First-principles data

| Crystal | System | Theory | Remark | Nuclear quadrupole coupling constant C_Q of ¹⁷O [MHz] | Electric field gradient asymmetry parameter |
|---|---|---|---|---|---|
| underdense amorphous InGaZnO4 of density 5.53 g/cm³ | O atom (bonded to 1 In, 1 Ga and 1 Zn; 3.20 Å from the defect) at an O vacancy holding one H (charge +1; as H on metal; the missing O was bonded to 1 In, 1 Ga and 1 Zn; nearest metals Zn at 1.9 Å, In at 2.1 Å, Ga at 2.7 Å, Zn at 3.4 Å and Zn at 3.4 Å) | r2SCAN | such values missed their lab check; a learned potential made the glass; includes a lasting rearrangement of the glass | 5.56 | 0.64 |